DFT-r2SCAN predicts that Bi2Ge6O15 (P6_3/m, no. 176) has a formation energy per atom of -1.67 eV/atom.

r2SCAN+rVV10 gives defect chalcopyrite CdGa2S4 (I-4) a formation energy per atom of -0.84 eV/atom.